DFT results

* Zr₃NbMn₄ (Pmmm): PBEsol E_form -0.09 eV per atom